| crystal | symmetry | case | theory | largest local spin magnetic moment μ$_{spin}$ [Bohr magnetons] |
|---|---|---|---|---|
| trigonal BaRhAsO$_{6}$ | P312, trigonal | lattice fixed to that of BaRhSbO$_{6}$ | DFT (r2SCAN) | 0.989 |